DFT results

With r²SCAN+rVV10, we obtain for (001)-oriented tetragonal P4mm PbTiO3 sandwiched between SrO-terminated SrRuO3(001) (bottom) and Ag(001) (top), with the electrodes shorted (17 cation planes thick, ending in TiO2, cubic perovskite SrRuO3 and fcc Ag strained to fit the film, abrupt single-domain model, polarized away from the top interface, reached by spontaneous reversal from the opposite polarity, at the interface that the polarization points away from) (remark: not checked against measurements; the top electrode is strained by up to 5.0%) a density of atomic contacts across the interface between film-side O and electrode-side Ag of 13.3 per nm², a shortest contact distance between film O and electrode Ag atoms of 2.27 angstrom, an average O(film)–Ag(electrode) contact distance of 2.27 angstrom, a density of atomic contacts across the interface between film-side Ti and electrode-side Ag of 26.6 per nm², a shortest contact distance between film Ti and electrode Ag atoms of 3.22 angstrom and an average Ti(film)–Ag(electrode) contact distance of 3.22 angstrom.